Simulation summary

Q: What does harmonic transition-state theory on RPBE//rev-vdW-DF2 give for Al(CH₃)₂Cl* → Al(CH₃)₂* + Cl* over Al-terminated Al₃Ta(110) in the presence of 8.6 CH₃O per nm² (periodic surface cell of 1.4 square nanometres) (remark: the layer has a lower arrangement that the search missed; the saddle has no imaginary mode on a rigid slab; the surface itself rearranges; the layer rearranges into a higher form than its reference, and a lower one may exist; may be too fast, as any rise to the separated fragments isn't counted)?
A: The log10 of the reactive uptake coefficient at 300 °C, excluding site blocking by the layer is -43.8.

Task: estimate the result of a mean-field microkinetic model on r²SCAN+rVV10//rev-vdW-DF2 (worse than guessing on published processes) for ruthenium thermal ALD on the Ru(10-15) surface by alternating Ru(Me-amd)2(CO)₂ and SiH₄ pulses (doses: 10 Pa for 2 s then 100 Pa for 10 s, with 5 s purges, Me-amd: N,N'-dimethylacetamidinate) (remark: this model missed its lab check; every site acts as a step edge in the model; the precursor already loosens a ligand as it lands; the model has no sink for the precursor's carbon, so any that stays limits growth; saturation is unsure, as dense layers rebuild the surface; no growth of Ru, with solid Si3N4 favoured; that may be false, as this functional puts deposition too far uphill).
Answer: net Ru GPC at 100 °C 0.0086 atoms/nm²

Task: estimate the r²SCAN+rVV10//rev-vdW-DF2 result for the reaction 1/2 [RhCl(CO)2]2(g) + 1/12 B2H6(g) → Rh(s) + 1/6 BCl3(g) + 2 CO(g) + 1/2 HCl(g) (remark: this method missed its lab check, putting depositions too far uphill).
Answer: ZPE-uncorrected reaction energy (electronic energies only) 1.59 eV, reaction Gibbs energy at 200 °C with all gaseous species at partial pressures of 1 bar 0.07 eV, reaction Gibbs energy at 300 °C with all gaseous species at partial pressures of 1 bar -0.21 eV and reaction Gibbs energy at 400 °C with all gaseous species at partial pressures of 1 bar -0.49 eV

Task: estimate the HSE06 hybrid DFT result for the Sr–H complex (Sr_Zr–Hᵢ) in baddeleyite (ZrO₂) (charge-state-specific ground-state geometry) (remark: not checked against measurements).
Answer: lowest eigenvalue of the elastic dipole tensor in charge state -1, with the Fermi level at the VBM (positive for lattice expansion) 16.0 eV, middle principal elastic dipole moment at charge -1, Fermi level at VBM (sign convention: positive expands the crystal) 20.6 eV and P1 in the -1 charge state for EF = Ev (elastic dipole principal values ordered P1 ≥ P2 ≥ P3, positive for dilatation of the crystal) 25.8 eV

Task: estimate the r2SCAN meta-GGA result for vacancy-mediated In diffusion in cubic HfN in Fm-3m (occupying the N lattice site, associated with a missing N atom).
Answer: Bader charge on In at the saddle point -1.59 e, transition-state indium magnetic moment 0 μ_B, defect relaxation volume in the saddle-point configuration 29.3 Å3, closest In-Hf contact in the saddle-point configuration 2.47 Å and closest In-N contact in the saddle-point configuration 3.06 Å

Q: What does DD-r²SCAN give for vanadium (V, which isn't a vacancy) on Ti's site in rutile TiO2 in P42/mnm (net spin 0 μB at charge +1 and 1 μB at charge 0) (remark: depends on the cell's size)?
A: The trap level Et − Ev (+/0) is 1.74 eV and the trap depth Ec − Et (+/0) is 1.73 eV.

Task: estimate the r2SCAN meta-GGA result for the recoil ejection of F from the surface of initially clean Al(110) surface with F at a coverage of 8.9 × 10¹⁴ cm⁻² (outermost F coordinated to 1 Al of the surface, kicked straight out along the normal, lateral cell area 0.90 nm², 0 K).
Answer: F–Al bond length to the surface before the recoil 1.64 Å, initial Bader charge of the F recoil atom -0.83 e and average net atomic charge (Bader) per Al atom bonded to it before the recoil is applied 2.53 e

Q: What does HSE06 on r²SCAN geometries give for F-43m 3C-SiC with B impurities filling 3.7% of the C sites (N_B = 1.8×10²¹ cm⁻³) (periodically repeated neutral dopants, lattice constants fixed at the undoped r2SCAN values, no SOC) (remark: not checked against measurements; unreliable, as the coarse k-mesh may polarize the carriers falsely; its carriers are neither clearly free nor bound)?
A: The Ec(minority spin) − Ec(majority spin) is 0.008 eV.

Task: estimate the r2SCAN meta-GGA result for an O atom (bonded to 1 Ga and 3 Zn; 3.04 Å from the defect) at an O vacancy (charge +2; the missing O was bonded to 4 Zn; nearest metals Zn at 1.9 Å, Zn at 2.0 Å, Zn at 2.3 Å, Zn at 2.4 Å and Ga at 2.9 Å) in amorphous Ga-Zn mixed oxide with a molar Ga-to-Zn ratio of 1:5 (remark: not checked against measurements; a learned potential made the glass; without the cell's charged background, about 0.2 eV higher per unit of positive charge; with the core hole its sign may differ).
Answer: initial-state O 1s core-level binding energy shift relative to the O average in the defect-free film -0.20 eV and initial-state O 1s core-level binding energy shift relative to the same atom in the defect-free structure 0.17 eV

Q: What does r2SCAN meta-GGA give for a Zn atom (bonded to 4 O; to 5 O without the defect; 3.41 Å from the defect) at an O vacancy (charge +2; the missing O was bonded to 2 Ga and 1 Zn; nearest metals Ga at 1.4 Å, Zn at 2.2 Å, Ga at 2.5 Å, Zn at 2.7 Å and Zn at 2.8 Å) in amorphous phase of In-Ga-Zn-O with 2:1:3 cation stoichiometry (remark: not checked against measurements; a learned potential made the glass; includes a lasting rearrangement of the glass; without the cell's charged background, about 0.2 eV higher per unit of positive charge; with the core hole its sign may differ)?
A: The initial-state Zn 1s core-level binding energy shift relative to the Zn average in the defect-free film is 0.24 eV and the initial-state Zn 1s core-level binding energy shift relative to the same atom in the defect-free structure is 0.32 eV.

Q: What does B3LYP-D4/C-PCM give for the second intermediate in the aqueous cleavage of the Si-N bond of SiF2-NH in the ring SiF2NH(SiH2NH) (a cluster model of silicon nitride) by water (3 further explicit waters, in pure water, associative path; at this point: adduct)?
A: The internuclear distance of the scissile Si–N bond to the leaving group is 2.214 Å, the Si–O distance to the incoming group is 1.645 Å and the angle of the new bond relative to the bond to the leaving group is 91 degrees.

Q: What does r²SCAN+rVV10 give for one NO molecule in porous OSG (SiCOH) with CH3/Si = 2/3 (Si₂₇C₁₈O₄₅H₅₄ cell) (closest guest–host pair O···H at 2.99 Å, in one cell's bottleneck centred 3.03 Å from the nearest atom of the glass without the guest) (remark: the glass is a bond-switching model; the search can miss sites where the gas takes an electron or reacts; a lower path may be missing; the top is approximate, as no saddle converged)?
A: The hopping distance for the barrier crossing is 3.7 Å, the net displacement of the most displaced host atom in the barrier-crossing event is 0.2 Å, the activation energy for that single hop out of the shallower well (coarser computational settings) is 0.01 eV and the energy barrier for that single jump from its lower-energy side at coarser settings is 0.02 eV.